HISS gives Ga₄Sb₃P [P4̄3m] ([111] axis strained uniaxially by -1.5%) a calculated lowest direct band-gap energy E_dir of 1.163 eV, an elastic strain energy of 2.354 meV per atom and a uniaxial stress (tension positive) of -1.940 GPa.
TPSS gives InGa₂P₃ [I4̄m2] (under biaxial strain of +3% in the (001) plane, other dimensions fixed) a calculated lowest direct band-gap energy E_dir of 0.961 eV.
r²SCAN0 predicts that Rb₃Cl₂Br [P3̄m1] has a calculated lowest direct band-gap energy E_dir of 6.609 eV.
hybrid DFT (HSE06) predicts that TiSi₃C₄ [Pmm2] has a calculated lowest direct band-gap energy E_dir of 2.316 eV.